Simulation summary

Bi<sub>4</sub>O<sub>2</sub>S<sub>2</sub>TeSe (Cm) / rVV10 / lowest optical phonon frequency at Γ (imaginary shown as negative) 34.17 1/cm
Al<sub>2</sub>Si<sub>2</sub>S<sub>3</sub>O<sub>3</sub> (P1) / HSE / density 2.943 g/cc / average nearest-neighbor distance ⟨d<sub>NN</sub>⟩ 1.855 Å / lattice parameter a 5.236 Å / lattice parameter b 5.259 Å / unit-cell edge length c 6.054 Å / mean nearest-neighbor distance d<sub>NN</sub>(O) 1.672 Å
HgZnSeTe (R3m) / HSE / formation enthalpy -0.48 eV/atom
CsMg<sub>4</sub>P<sub>3</sub> (P4/mmm) / r²SCAN / conduction-band effective mass 0.36 mₑ